## ordered Sn0.25Ge0.125Si0.625 (P1)
HSE results
relative energy vs. Amm2 ordering: 5.948 meV/atom

## ordered Ge0.25Sn0.75Te0.25Se0.75 (Imma), Imma configuration, 42% heteroatomic pairs
SG4 results
remark: doubtful: it includes the strain energy of another functional's geometry
relative energy vs. Amm2 ordering: 4.566 meV/atom

## Ni2BC (Cc)
OFR2 results
remark: doubtful: it includes the strain energy of another functional's geometry
relative energy vs. Amm2 ordering: 23.15 meV/atom

## HfZr2Pt2NiAl3 (Cm)
GGA-PBEsol results
remark: doubtful: the cells may differ in a second way, such as a distortion that only some of them made, so their differences needn't come from the stated change
relative energy vs. Amm2 ordering: -11.30 meV/atom

## Nb3VAu2 (P-1)
HISS results
remark: doubtful: it includes the strain energy of another functional's geometry
relative energy vs. Amm2 ordering: 5.097 meV/atom

## ordered Sc0.5In0.25Ga0.25N (Imm2)
PET-OMat-S (machine-learned potential) results
relative energy vs. Amm2 ordering: -13.44 meV/atom

## InGa2BP4 (Imm2)
GGA-PBEsol results
relative energy vs. Amm2 ordering: -23.45 meV/atom